Calculated properties

r2SCAN run on ZrNb3C4 (space group R-3m, #166) finished: magnetization M = 0.00 μB/atom
PBEsol run on Nb2S (space group P4/nmm, #129) finished: bulk elastic modulus = 114 GPa
r2SCAN run on Cs2LiWAsSe3 (space group Cc, #9) finished: atomic volume = 35.1 A^3/atom
r2SCAN run on SrAu2Al2 (space group P4/nmm, #129) finished: E_f = -0.69 eV atom⁻¹
r2SCAN run on BeAl2SiN4 (space group Pmn21, #31) finished: shear modulus of elasticity = 149 GPa, Young modulus = 364 GPa
r2SCAN run on (210) L21 ScCo2Ge surface finished: surface formation energy = 2.01 J m⁻²
r2SCAN+D4 run on BiCu2SbS4 (space group P21/m, #11) finished: bulk elastic modulus = 57 GPa
r2SCAN+rVV10 run on KGaSe2 (space group I-4m2) finished: shear modulus of elasticity = 22 GPa, Young modulus = 55 GPa